First-principles data

formula & space group & theory & volume [Å³/atom] \\
\hline
Hf$_{3}$Co$_{6}$B$_{3}$Si$_{2}$Ge & Fmm2, orthorhombic & HSE06 & 11.6 \\